Relaxed structures from a DFT study of atomic Cl adsorbed on Al-terminated θ-CuAl2(001) precovered with 6.2 C2H5 per nm²

They can include metastable forms and reference structures, such as a clean host or a free molecule. Learned potentials proposed many of the starting structures, and made any amorphous part.

A slab (Al64C18ClCu24H45), relaxed in rev-vdW-DF2 with the first 48 atoms held:
152
Lattice="12.0884 0 0 0 12.0884 0 0 0 25" pbc="T T F"
Al 3.979 0.957 6
Al 10.023 0.957 6
Al 0.957 2.065 6
Al 7.001 2.065 6
Al 5.088 3.979 6
Al 11.132 3.979 6
Al 2.065 5.088 6
Al 8.11 5.088 6
Al 3.979 7.001 6
Al 10.023 7.001 6
Al 0.957 8.11 6
Al 7.001 8.11 6
Al 5.088 10.023 6
Al 11.132 10.023 6
Al 2.065 11.132 6
Al 8.11 11.132 6
Cu 0 0 7.218
Cu 6.044 0 7.218
Cu 3.022 3.022 7.218
Cu 9.066 3.022 7.218
Cu 0 6.044 7.218
Cu 6.044 6.044 7.218
Cu 3.022 9.066 7.218
Cu 9.066 9.066 7.218
Al 2.065 0.957 8.435
Al 8.11 0.957 8.435
Al 5.088 2.065 8.435
Al 11.132 2.065 8.435
Al 0.957 3.979 8.435
Al 7.001 3.979 8.435
Al 3.979 5.088 8.435
Al 10.023 5.088 8.435
Al 2.065 7.001 8.435
Al 8.11 7.001 8.435
Al 5.088 8.11 8.435
Al 11.132 8.11 8.435
Al 0.957 10.023 8.435
Al 7.001 10.023 8.435
Al 3.979 11.132 8.435
Al 10.023 11.132 8.435
Cu 0 0 9.653
Cu 6.044 0 9.653
Cu 3.022 3.022 9.653
Cu 9.066 3.022 9.653
Cu 0 6.044 9.653
Cu 6.044 6.044 9.653
Cu 3.022 9.066 9.653
Cu 9.066 9.066 9.653
Al 2.164 5.189 10.632
Al 3.948 0.899 10.75
Al 6.942 8.13 10.73
Al 8.155 11.155 10.726
Al 0.92 2.094 10.838
Al 5.139 3.922 10.841
Al 9.984 6.941 10.811
Al 0.999 8.122 10.845
Al 11.142 10.059 10.823
Al 10.086 1.026 10.882
Al 7.029 2.062 10.915
Al 11.123 4.01 10.923
Al 8.067 5.013 10.852
Al 4.037 7.093 10.91
Al 5.023 10.046 10.871
Al 1.998 11.046 10.878
Cu 3.088 2.962 12.053
Cu 6.002 6.01 12.133
Cu 0.007 6.105 12.101
Cu 9.098 9.096 12.078
Cu 5.998 12.08 12.142
Cu 9.144 3.021 12.221
Cu 11.992 0.017 12.27
Cu 3 9.05 12.269
Al 2.2 0.734 12.926
Al 1.149 4.149 12.946
Al 3.759 5.203 12.935
Al 11.348 8.325 12.941
Al 6.864 9.775 12.936
Al 8.26 0.576 12.956
Al 8.138 7.035 13.001
Al 10.153 5.159 13.415
Al 4.672 1.646 13.479
Al 7.434 4.496 13.514
Al 1.855 7.061 13.649
Al 4.927 7.874 13.574
Al 1.149 10.263 13.628
Al 4.25 10.87 13.615
Al 10.188 10.737 13.736
Al 10.619 1.66 13.853
Cl 0.555 2.952 14.736
H 6.91 2.723 15.199
H 8.547 3.294 15.293
C 7.503 3.643 15.317
H 4.748 4.285 15.301
C 4.542 2.112 15.438
H 3.069 3.71 15.372
C 10.573 5.37 15.367
H 10.458 7.554 15.395
H 9.015 9.254 15.36
H 6.451 0.131 15.545
H 11.66 5.295 15.483
C 4.956 7.376 15.53
H 6.867 10.511 15.518
H 4.706 6.305 15.588
C 1.513 7.235 15.636
C 9.568 10.181 15.598
C 1.413 10.538 15.607
C 4.721 10.86 15.591
H 2.044 0.544 15.735
H 7.112 7.108 15.679
H 0.456 7.523 15.744
H 8.981 1.23 15.76
C 10.084 1.312 15.788
H 3.782 1.408 15.809
C 4.082 3.527 15.751
H 8.796 10.946 15.776
H 10.423 0.275 15.918
H 10.151 4.521 15.919
H 2.38 10.089 15.872
C 6.156 11.236 15.943
H 0.326 0.298 16.013
H 5.46 1.867 15.989
C 10.091 6.682 15.967
H 8.995 6.764 15.98
H 2.083 8.117 15.96
H 4.498 9.862 15.995
H 4.147 7.898 16.063
H 0.656 9.89 16.069
H 4.019 11.546 16.088
C 6.297 7.618 16.219
C 1.313 11.942 16.187
H 1.39 5.118 16.27
H 6.56 8.682 16.266
C 1.833 6.074 16.583
C 7.229 4.304 16.668
H 6.253 4.801 16.722
H 2.915 5.913 16.674
H 4.06 3.729 16.836
H 11.081 9.167 16.831
H 7.991 5.06 16.903
C 10.347 9.981 16.898
C 10.501 2.089 17.041
H 10.442 6.817 17.006
H 6.332 11.252 17.034
H 11.587 2.249 17.102
H 10.024 3.076 17.107
H 10.887 10.886 17.214
H 6.311 7.229 17.252
H 1.491 11.953 17.278
H 7.258 3.554 17.479
H 1.451 6.282 17.598
H 9.657 9.719 17.72
H 10.205 1.531 17.946

A slab (Al64C18ClCu24H45), relaxed in rev-vdW-DF2 with the first 48 atoms held:
152
Lattice="12.0884 0 0 0 12.0884 0 0 0 25" pbc="T T F"
Al 3.979 0.957 6
Al 10.023 0.957 6
Al 0.957 2.065 6
Al 7.001 2.065 6
Al 5.088 3.979 6
Al 11.132 3.979 6
Al 2.065 5.088 6
Al 8.11 5.088 6
Al 3.979 7.001 6
Al 10.023 7.001 6
Al 0.957 8.11 6
Al 7.001 8.11 6
Al 5.088 10.023 6
Al 11.132 10.023 6
Al 2.065 11.132 6
Al 8.11 11.132 6
Cu 0 0 7.218
Cu 6.044 0 7.218
Cu 3.022 3.022 7.218
Cu 9.066 3.022 7.218
Cu 0 6.044 7.218
Cu 6.044 6.044 7.218
Cu 3.022 9.066 7.218
Cu 9.066 9.066 7.218
Al 2.065 0.957 8.435
Al 8.11 0.957 8.435
Al 5.088 2.065 8.435
Al 11.132 2.065 8.435
Al 0.957 3.979 8.435
Al 7.001 3.979 8.435
Al 3.979 5.088 8.435
Al 10.023 5.088 8.435
Al 2.065 7.001 8.435
Al 8.11 7.001 8.435
Al 5.088 8.11 8.435
Al 11.132 8.11 8.435
Al 0.957 10.023 8.435
Al 7.001 10.023 8.435
Al 3.979 11.132 8.435
Al 10.023 11.132 8.435
Cu 0 0 9.653
Cu 6.044 0 9.653
Cu 3.022 3.022 9.653
Cu 9.066 3.022 9.653
Cu 0 6.044 9.653
Cu 6.044 6.044 9.653
Cu 3.022 9.066 9.653
Cu 9.066 9.066 9.653
Al 2.168 5.196 10.631
Al 6.946 8.127 10.743
Al 8.161 11.163 10.721
Al 3.947 0.905 10.751
Al 0.914 2.09 10.834
Al 5.13 3.924 10.841
Al 9.987 6.94 10.795
Al 11.146 10.056 10.832
Al 10.09 1.038 10.898
Al 7.024 2.064 10.91
Al 11.118 4.009 10.926
Al 8.067 5.009 10.863
Al 4.053 7.095 10.92
Al 1.001 8.13 10.854
Al 5.031 10.045 10.866
Al 2.003 11.052 10.881
Cu 3.066 2.965 12.042
Cu 6.026 5.993 12.145
Cu 0.02 6.1 12.087
Cu 9.095 9.102 12.069
Cu 5.991 12.086 12.132
Cu 9.13 3.03 12.239
Cu 11.986 0.004 12.272
Cu 3.025 9.057 12.265
Al 2.176 0.739 12.944
Al 1.154 4.149 12.946
Al 3.762 5.205 12.932
Al 11.315 8.294 12.947
Al 6.879 9.806 12.935
Al 8.242 0.582 12.955
Al 8.182 7.031 12.994
Al 10.182 5.164 13.432
Al 4.627 1.622 13.463
Al 7.473 4.521 13.575
Al 1.845 7.102 13.615
Al 4.967 7.88 13.572
Al 1.136 10.213 13.593
Al 4.266 10.873 13.621
Al 10.177 10.744 13.724
Al 10.585 1.656 13.87
Cl 0.501 2.921 14.696
H 5.057 3.562 14.954
C 4.853 2.511 15.238
H 7.479 2.779 15.336
C 10.767 5.391 15.342
H 11.85 5.55 15.284
H 9.016 9.231 15.329
C 7.674 3.856 15.453
C 5.114 7.385 15.526
H 10.264 7.508 15.514
H 6.332 0.287 15.626
H 8.767 3.915 15.563
H 4.998 6.29 15.576
C 1.681 7.147 15.633
H 7.301 7.391 15.614
C 9.555 10.163 15.579
C 1.386 10.457 15.573
H 6.848 10.697 15.565
C 4.68 10.93 15.608
H 1.949 0.474 15.72
H 5.776 2.157 15.711
H 8.927 1.33 15.77
C 10.032 1.329 15.802
H 2.366 10.042 15.845
H 8.768 10.914 15.756
H 0.228 0.179 15.946
H 10.293 0.271 15.937
H 2.763 2.787 15.868
H 10.636 4.463 15.912
H 0.651 7.423 15.91
H 2.302 7.999 15.944
H 3.075 5.487 16.021
H 0.648 9.775 16.018
H 4.472 9.936 16.035
C 6.089 11.369 15.994
C 10.125 6.563 16.069
H 4.271 7.806 16.095
H 3.939 11.611 16.053
H 9.042 6.43 16.197
C 6.436 7.787 16.175
H 6.562 8.875 16.225
C 1.224 11.855 16.152
C 3.734 2.483 16.279
H 1.383 5.076 16.315
C 2.119 5.889 16.392
H 5.932 4.546 16.627
H 3.615 1.483 16.718
C 7.016 4.395 16.723
H 11.06 9.15 16.818
C 10.323 9.961 16.885
H 7.453 5.356 17.021
C 10.504 2.079 17.051
H 11.599 2.173 17.103
H 10.083 3.091 17.122
H 3.963 3.171 17.112
H 10.559 6.716 17.073
H 6.243 11.369 17.088
H 6.522 7.4 17.206
H 10.858 10.866 17.208
H 1.369 11.875 17.247
H 2.255 6.098 17.468
H 7.17 3.697 17.565
H 9.627 9.691 17.699
H 10.184 1.54 17.96

A slab (Al64C18ClCu24H45), relaxed in rev-vdW-DF2 with the first 48 atoms held:
152
Lattice="12.0884 0 0 0 12.0884 0 0 0 25" pbc="T T F"
Al 3.979 0.957 6
Al 10.023 0.957 6
Al 0.957 2.065 6
Al 7.001 2.065 6
Al 5.088 3.979 6
Al 11.132 3.979 6
Al 2.065 5.088 6
Al 8.11 5.088 6
Al 3.979 7.001 6
Al 10.023 7.001 6
Al 0.957 8.11 6
Al 7.001 8.11 6
Al 5.088 10.023 6
Al 11.132 10.023 6
Al 2.065 11.132 6
Al 8.11 11.132 6
Cu 0 0 7.218
Cu 6.044 0 7.218
Cu 3.022 3.022 7.218
Cu 9.066 3.022 7.218
Cu 0 6.044 7.218
Cu 6.044 6.044 7.218
Cu 3.022 9.066 7.218
Cu 9.066 9.066 7.218
Al 2.065 0.957 8.435
Al 8.11 0.957 8.435
Al 5.088 2.065 8.435
Al 11.132 2.065 8.435
Al 0.957 3.979 8.435
Al 7.001 3.979 8.435
Al 3.979 5.088 8.435
Al 10.023 5.088 8.435
Al 2.065 7.001 8.435
Al 8.11 7.001 8.435
Al 5.088 8.11 8.435
Al 11.132 8.11 8.435
Al 0.957 10.023 8.435
Al 7.001 10.023 8.435
Al 3.979 11.132 8.435
Al 10.023 11.132 8.435
Cu 0 0 9.653
Cu 6.044 0 9.653
Cu 3.022 3.022 9.653
Cu 9.066 3.022 9.653
Cu 0 6.044 9.653
Cu 6.044 6.044 9.653
Cu 3.022 9.066 9.653
Cu 9.066 9.066 9.653
Al 2.099 5.146 10.74
Al 3.962 0.917 10.755
Al 0.891 2.092 10.752
Al 11.085 4.033 10.844
Al 8.073 5.039 10.843
Al 9.978 6.941 10.844
Al 6.986 8.087 10.793
Al 5.06 10.028 10.836
Al 11.146 10.023 10.809
Al 8.171 11.167 10.79
Al 10.091 1.009 10.87
Al 6.998 2.08 10.884
Al 5.106 3.957 10.876
Al 4.04 7.074 10.921
Al 1.012 8.098 10.864
Al 2.037 11.061 10.887
Cu 3.006 3.002 12.072
Cu 0.015 6.065 12.11
Cu 9.097 9.059 12.079
Cu 6.059 12.08 12.133
Cu 9.118 3.051 12.178
Cu 6.066 6.024 12.175
Cu 12.06 12.032 12.186
Cu 3.025 9.071 12.267
Al 2.147 0.79 12.944
Al 6.854 9.782 12.948
Al 8.301 0.782 12.973
Al 0.807 3.793 12.966
Al 3.721 5.228 12.966
Al 11.327 8.301 12.991
Al 8.187 7.097 13.307
Al 4.651 1.601 13.406
Al 7.49 4.452 13.538
Al 10.258 4.995 13.54
Al 10.995 1.845 13.602
Al 1.835 7.108 13.61
Al 4.941 7.902 13.65
Al 4.277 10.877 13.568
Al 10.209 10.868 13.567
Al 1.159 10.165 13.707
H 5.118 3.404 15.066
C 4.751 2.378 15.233
H 8.647 9.997 15.17
H 7.36 2.681 15.341
H 5.876 6.415 15.325
H 10.978 6.549 15.272
H 2.63 2.893 15.393
C 7.581 3.76 15.425
H 11.978 5.118 15.352
C 10.928 5.449 15.398
C 9.504 10.637 15.439
H 1.889 11.871 15.44
H 8.676 3.805 15.548
H 4.142 6.303 15.485
C 4.972 7.026 15.475
Cl 8.244 7.541 15.462
C 10.861 1.725 15.611
C 1.685 7.276 15.615
C 4.624 10.918 15.554
C 1.22 11.001 15.56
H 0.206 11.44 15.572
H 6.553 11.971 15.551
H 9.063 11.605 15.732
H 5.521 1.87 15.833
H 6.679 10.221 15.772
H 10.629 0.689 15.891
H 9.96 2.307 15.873
H 2.32 5.161 15.905
H 0.696 7.695 15.855
H 2.407 8.071 15.854
C 3.432 2.438 15.996
H 4.221 9.981 15.961
C 6.064 11.1 16.019
H 3.989 11.72 15.963
H 0.331 3.201 16.113
H 3.084 1.438 16.299
H 0.831 1.514 16.288
H 10.788 9.102 16.33
C 12.073 2.201 16.413
C 1.961 6.032 16.484
H 5.834 4.363 16.631
C 10.223 10.002 16.623
C 6.931 4.363 16.671
C 10.352 5.155 16.779
H 7.248 5.402 16.826
C 5.068 7.712 16.835
H 3.523 3.039 16.918
H 9.364 5.61 16.908
H 5.888 8.442 16.874
C 1.498 10.356 16.918
H 10.264 4.081 16.99
H 1.058 5.703 17.016
H 2.531 10.002 17.012
H 4.138 8.232 17.113
H 0.839 9.504 17.124
H 10.926 10.7 17.097
H 6.131 11.236 17.114
H 2.725 6.236 17.25
H 9.501 9.688 17.396
H 11.851 2.246 17.494
H 7.224 3.791 17.569
H 11.003 5.582 17.563
H 5.264 6.967 17.626
H 1.339 11.094 17.726

A slab (Al64C18ClCu24H45), relaxed in rev-vdW-DF2 with the first 48 atoms held:
152
Lattice="12.0884 0 0 0 12.0884 0 0 0 25" pbc="T T F"
Al 3.979 0.957 6
Al 10.023 0.957 6
Al 0.957 2.065 6
Al 7.001 2.065 6
Al 5.088 3.979 6
Al 11.132 3.979 6
Al 2.065 5.088 6
Al 8.11 5.088 6
Al 3.979 7.001 6
Al 10.023 7.001 6
Al 0.957 8.11 6
Al 7.001 8.11 6
Al 5.088 10.023 6
Al 11.132 10.023 6
Al 2.065 11.132 6
Al 8.11 11.132 6
Cu 0 0 7.218
Cu 6.044 0 7.218
Cu 3.022 3.022 7.218
Cu 9.066 3.022 7.218
Cu 0 6.044 7.218
Cu 6.044 6.044 7.218
Cu 3.022 9.066 7.218
Cu 9.066 9.066 7.218
Al 2.065 0.957 8.435
Al 8.11 0.957 8.435
Al 5.088 2.065 8.435
Al 11.132 2.065 8.435
Al 0.957 3.979 8.435
Al 7.001 3.979 8.435
Al 3.979 5.088 8.435
Al 10.023 5.088 8.435
Al 2.065 7.001 8.435
Al 8.11 7.001 8.435
Al 5.088 8.11 8.435
Al 11.132 8.11 8.435
Al 0.957 10.023 8.435
Al 7.001 10.023 8.435
Al 3.979 11.132 8.435
Al 10.023 11.132 8.435
Cu 0 0 9.653
Cu 6.044 0 9.653
Cu 3.022 3.022 9.653
Cu 9.066 3.022 9.653
Cu 0 6.044 9.653
Cu 6.044 6.044 9.653
Cu 3.022 9.066 9.653
Cu 9.066 9.066 9.653
Al 2.166 5.196 10.639
Al 3.934 0.888 10.715
Al 6.953 8.125 10.733
Al 8.186 11.18 10.72
Al 0.907 2.098 10.842
Al 5.127 3.925 10.84
Al 10 6.944 10.794
Al 11.16 10.062 10.833
Al 10.105 1.071 10.931
Al 7.014 2.061 10.9
Al 8.07 5.016 10.874
Al 4.062 7.094 10.92
Al 1.009 8.13 10.851
Al 5.04 10.027 10.854
Al 2.003 11.051 10.887
Al 11.095 4.018 10.964
Cu 3.054 2.975 12.033
Cu 6.048 5.981 12.148
Cu 0.039 6.096 12.096
Cu 9.119 9.126 12.07
Cu 6.022 12.031 12.097
Cu 12.023 0.022 12.276
Cu 9.086 3.059 12.287
Cu 3.049 9.055 12.261
Al 2.243 0.751 12.944
Al 3.767 5.212 12.922
Al 11.33 8.299 12.94
Al 6.899 9.8 12.933
Al 8.223 0.615 12.957
Al 1.138 4.12 12.963
Al 8.2 7.035 12.959
Al 4.777 1.687 13.281
Al 10.197 5.231 13.484
Al 1.869 7.118 13.604
Al 5.013 7.882 13.588
Al 1.171 10.215 13.576
Al 4.274 10.892 13.604
Al 7.463 4.51 13.683
Al 10.219 10.797 13.696
Al 10.59 1.629 13.873
Cl 0.496 2.911 14.744
H 5.152 3.663 14.785
C 5.095 2.581 15.021
H 11.927 5.477 15.332
H 9.186 9.217 15.323
H 6.093 2.315 15.402
C 10.832 5.511 15.382
H 10.748 7.696 15.445
H 5.289 6.25 15.491
C 5.246 7.351 15.527
C 9.55 10.237 15.533
H 8.886 2.273 15.566
C 1.812 7.126 15.626
H 7.384 7.89 15.572
C 1.301 10.416 15.57
C 4.603 10.87 15.598
H 8.639 10.86 15.552
H 6.153 0.331 15.74
C 9.765 1.625 15.74
H 3.02 2.614 15.721
C 7.65 4.681 15.696
H 7.783 5.773 15.716
H 6.778 10.774 15.668
H 0.11 0.133 15.819
H 1.85 0.432 15.814
H 8.661 4.277 15.849
H 9.343 0.619 15.876
H 3.212 5.446 15.905
H 2.462 7.967 15.909
H 0.538 9.721 15.95
H 2.263 10.009 15.907
H 10.536 4.661 16.012
C 10.412 6.822 16.035
H 0.809 7.409 15.973
H 4.442 9.844 15.968
H 3.796 11.476 16.036
C 4.025 2.373 16.097
H 9.323 6.918 16.149
H 4.356 7.598 16.122
C 5.96 11.389 16.069
C 1.077 11.807 16.144
C 6.494 7.892 16.227
H 1.533 5.043 16.277
C 2.279 5.849 16.334
H 4.005 1.335 16.456
H 6.359 8.929 16.557
H 5.755 4.62 16.822
C 6.801 4.293 16.904
C 10.183 10.273 16.922
C 10.462 2.049 17.037
H 4.205 3.015 16.975
H 10.86 3.072 16.994
H 10.854 6.938 17.041
H 11.012 9.56 17.024
H 6.798 3.209 17.089
H 6.749 7.297 17.122
H 10.568 11.267 17.186
H 6.055 11.372 17.17
H 1.081 11.811 17.249
H 11.307 1.393 17.29
H 2.473 6.031 17.406
H 9.435 10 17.688
H 7.217 4.768 17.81
H 9.756 2.01 17.885

A slab (Al64C18ClCu24H45), relaxed in rev-vdW-DF2 with the first 48 atoms held:
152
Lattice="12.0884 0 0 0 12.0884 0 0 0 25" pbc="T T F"
Al 3.979 0.957 6
Al 10.023 0.957 6
Al 0.957 2.065 6
Al 7.001 2.065 6
Al 5.088 3.979 6
Al 11.132 3.979 6
Al 2.065 5.088 6
Al 8.11 5.088 6
Al 3.979 7.001 6
Al 10.023 7.001 6
Al 0.957 8.11 6
Al 7.001 8.11 6
Al 5.088 10.023 6
Al 11.132 10.023 6
Al 2.065 11.132 6
Al 8.11 11.132 6
Cu 0 0 7.218
Cu 6.044 0 7.218
Cu 3.022 3.022 7.218
Cu 9.066 3.022 7.218
Cu 0 6.044 7.218
Cu 6.044 6.044 7.218
Cu 3.022 9.066 7.218
Cu 9.066 9.066 7.218
Al 2.065 0.957 8.435
Al 8.11 0.957 8.435
Al 5.088 2.065 8.435
Al 11.132 2.065 8.435
Al 0.957 3.979 8.435
Al 7.001 3.979 8.435
Al 3.979 5.088 8.435
Al 10.023 5.088 8.435
Al 2.065 7.001 8.435
Al 8.11 7.001 8.435
Al 5.088 8.11 8.435
Al 11.132 8.11 8.435
Al 0.957 10.023 8.435
Al 7.001 10.023 8.435
Al 3.979 11.132 8.435
Al 10.023 11.132 8.435
Cu 0 0 9.653
Cu 6.044 0 9.653
Cu 3.022 3.022 9.653
Cu 9.066 3.022 9.653
Cu 0 6.044 9.653
Cu 6.044 6.044 9.653
Cu 3.022 9.066 9.653
Cu 9.066 9.066 9.653
Al 3.964 0.922 10.774
Al 7.057 2.025 10.841
Al 0.879 2.081 10.801
Al 5.137 3.915 10.817
Al 8.087 5.046 10.802
Al 2.099 5.129 10.763
Al 10 6.943 10.775
Al 1.029 8.09 10.842
Al 6.938 8.152 10.755
Al 11.15 10.016 10.787
Al 11.061 4.014 10.932
Al 3.999 7.067 10.904
Al 5.01 10.087 10.887
Al 2.021 11.068 10.873
Al 8.154 11.187 10.866
Al 10.04 1.003 11.024
Cu 3.029 3.002 12.055
Cu 0.045 6.038 12.111
Cu 6.022 6.043 12.084
Cu 9.078 9.054 12.074
Cu 6.015 0.054 12.151
Cu 9.063 3.057 12.238
Cu 12.04 12.028 12.208
Cu 3.025 9.091 12.284
Al 2.243 0.76 12.937
Al 11.366 8.199 12.93
Al 6.866 9.824 12.947
Al 0.895 3.856 13.01
Al 3.814 5.172 12.991
Al 8.233 6.873 12.954
Al 7.025 4.217 13.366
Al 7.524 1.561 13.547
Al 4.776 1.976 13.493
Al 10.386 10.607 13.541
Al 11.168 1.949 13.56
Al 10.135 5.044 13.57
Al 1.926 7.086 13.578
Al 4.977 7.857 13.561
Al 1.157 10.169 13.714
Al 4.356 10.923 13.668
H 8.612 0.127 15.207
H 9.619 8.025 15.243
C 7.681 0.694 15.326
H 11.378 6.242 15.303
H 6.883 12.023 15.256
C 10.877 5.266 15.429
H 7.449 7.001 15.401
C 9.742 10.2 15.429
H 8.645 10.303 15.41
C 10.763 1.838 15.523
C 4.439 2.142 15.471
H 2.592 3.303 15.476
Cl 7.133 4.408 15.541
H 11.702 4.539 15.496
C 5.316 7.455 15.511
H 12.046 11.398 15.503
H 1.631 11.828 15.546
H 2.333 1.562 15.593
H 9.963 2.596 15.602
C 1.81 7.242 15.587
C 0.963 10.953 15.588
H 10.269 0.879 15.727
H 5.069 6.397 15.692
H 7.108 8.72 15.673
H 3.608 9.82 15.726
C 4.192 10.754 15.671
H 5.08 2.97 15.81
H 2.488 8.072 15.845
H 4.842 1.23 15.936
C 3.005 2.378 15.909
H 0.806 7.579 15.885
C 6.767 7.701 15.915
H 11.165 8.596 15.896
C 10.083 8.786 15.893
H 3.475 11.547 15.932
H 3.156 5.569 16.064
H 4.637 8.05 16.139
H 10.109 10.937 16.162
H 1.435 5.204 16.282
H 0.352 2.965 16.412
C 2.192 5.995 16.387
H 6.21 10.23 16.426
C 11.811 2.085 16.608
H 0.397 1.227 16.721
C 7.665 1.334 16.714
C 10.088 5.271 16.736
H 9.265 6 16.722
C 5.289 10.736 16.739
H 8.432 2.108 16.83
H 6.701 1.804 16.944
H 9.711 8.594 16.916
H 2.906 2.463 17.007
H 9.643 4.292 16.959
H 6.932 7.544 16.996
C 1.091 10.304 16.968
H 5.57 11.752 17.044
H 0.39 9.473 17.115
H 2.1 9.916 17.162
H 7.855 0.566 17.486
H 2.283 6.216 17.465
H 11.326 2.248 17.587
H 10.75 5.534 17.581
H 4.934 10.222 17.65
H 0.876 11.048 17.756

A slab (Al64C18Cu24H45), relaxed in rev-vdW-DF2 with the first 48 atoms held:
151
Lattice="12.0884 0 0 0 12.0884 0 0 0 25" pbc="T T F"
Al 3.979 0.957 6
Al 10.023 0.957 6
Al 0.957 2.065 6
Al 7.001 2.065 6
Al 5.088 3.979 6
Al 11.132 3.979 6
Al 2.065 5.088 6
Al 8.11 5.088 6
Al 3.979 7.001 6
Al 10.023 7.001 6
Al 0.957 8.11 6
Al 7.001 8.11 6
Al 5.088 10.023 6
Al 11.132 10.023 6
Al 2.065 11.132 6
Al 8.11 11.132 6
Cu 0 0 7.218
Cu 6.044 0 7.218
Cu 3.022 3.022 7.218
Cu 9.066 3.022 7.218
Cu 0 6.044 7.218
Cu 6.044 6.044 7.218
Cu 3.022 9.066 7.218
Cu 9.066 9.066 7.218
Al 2.065 0.957 8.435
Al 8.11 0.957 8.435
Al 5.088 2.065 8.435
Al 11.132 2.065 8.435
Al 0.957 3.979 8.435
Al 7.001 3.979 8.435
Al 3.979 5.088 8.435
Al 10.023 5.088 8.435
Al 2.065 7.001 8.435
Al 8.11 7.001 8.435
Al 5.088 8.11 8.435
Al 11.132 8.11 8.435
Al 0.957 10.023 8.435
Al 7.001 10.023 8.435
Al 3.979 11.132 8.435
Al 10.023 11.132 8.435
Cu 0 0 9.653
Cu 6.044 0 9.653
Cu 3.022 3.022 9.653
Cu 9.066 3.022 9.653
Cu 0 6.044 9.653
Cu 6.044 6.044 9.653
Cu 3.022 9.066 9.653
Cu 9.066 9.066 9.653
Al 6.944 8.126 10.726
Al 3.975 0.922 10.786
Al 0.914 2.074 10.775
Al 11.11 4.006 10.832
Al 8.078 5.042 10.817
Al 2.079 5.114 10.768
Al 9.996 6.951 10.794
Al 11.154 10.028 10.816
Al 8.156 11.163 10.77
Al 10.092 1.01 10.854
Al 7.017 2.065 10.914
Al 5.111 3.929 10.857
Al 4.003 7.042 10.871
Al 1.018 8.097 10.874
Al 5.043 10.055 10.863
Al 2.038 11.067 10.87
Cu 3.025 2.974 12.101
Cu 0.019 6.048 12.113
Cu 6.008 6.012 12.12
Cu 9.111 9.095 12.094
Cu 6.061 0.006 12.171
Cu 9.126 3.042 12.166
Cu 3.042 9.053 12.234
Cu 12.036 12.057 12.222
Al 6.865 9.74 12.944
Al 8.381 0.68 12.977
Al 2.168 0.753 12.967
Al 0.789 3.763 12.998
Al 3.745 5.199 12.96
Al 8.184 6.998 12.989
Al 11.321 8.261 12.96
Al 4.656 1.628 13.505
Al 7.43 4.454 13.454
Al 10.225 5.053 13.465
Al 1.881 7.088 13.595
Al 4.917 7.837 13.572
Al 1.163 10.198 13.577
Al 4.29 10.853 13.606
Al 10.944 1.898 13.668
Al 10.28 10.779 13.698
H 6.984 2.589 15.056
C 7.46 3.566 15.237
H 8.533 3.331 15.3
H 2.644 3.119 15.434
H 4.071 4.156 15.429
C 10.488 5.311 15.445
H 10.408 7.511 15.369
H 8.951 9.578 15.389
C 4.52 2.014 15.479
H 4.759 6.219 15.547
C 4.958 7.303 15.524
C 1.534 10.376 15.546
H 6.952 10.566 15.477
H 6.412 0.148 15.608
H 11.559 5.167 15.629
C 1.478 7.12 15.578
C 9.643 10.418 15.597
C 4.781 10.76 15.577
H 2.117 0.402 15.664
C 10.743 1.655 15.668
H 7.119 7.122 15.655
H 0.419 7.402 15.68
H 2.497 9.875 15.717
H 10.778 0.565 15.817
C 3.664 3.214 15.838
H 1.451 4.926 15.826
H 8.996 11.29 15.793
H 4.038 1.109 15.873
H 4.628 9.726 15.917
C 6.19 11.212 15.943
H 9.716 1.936 15.957
H 5.493 2.068 15.981
H 9.968 4.511 15.992
C 10.047 6.666 15.987
H 8.953 6.76 16.021
H 2.046 7.946 16.026
H 0.782 9.73 16.019
H 4.125 7.771 16.073
H 4.04 11.357 16.126
H 0.494 0.05 16.239
H 0.698 2.313 16.184
C 6.29 7.583 16.216
C 1.511 11.742 16.206
H 6.511 8.656 16.287
C 1.764 5.838 16.36
H 5.964 4.563 16.511
C 11.764 2.34 16.59
C 6.996 4.19 16.551
H 2.836 5.733 16.567
H 11.517 3.393 16.759
H 7.637 5.037 16.832
H 11.076 9.216 16.75
H 3.574 3.353 16.93
C 10.435 10.1 16.864
H 10.422 6.845 17.011
H 6.37 11.173 17.033
H 6.325 7.168 17.238
H 11.075 10.936 17.179
H 1.888 11.717 17.245
H 1.24 5.832 17.332
H 7.047 3.459 17.378
H 11.801 1.853 17.58
H 9.748 9.889 17.703
